{"formula": "thermal ALD of Rh on Rh(111) from [RhCl(PF3)2]2, then N2H4", "case": "doses: 10 Pa for 2 s then 100 Pa for 10 s, with 5 s purges", "xc": "a mean-field microkinetic model on rev-vdW-DF2 (worse than guessing on published processes)", "remark": "this model missed its lab check", "lowest temperature of the ALD window (scanned from 50 to 400 °C) [°C]": 175, "highest temperature of the ALD window (scanned from 50 to 400 °C) [°C]": 400}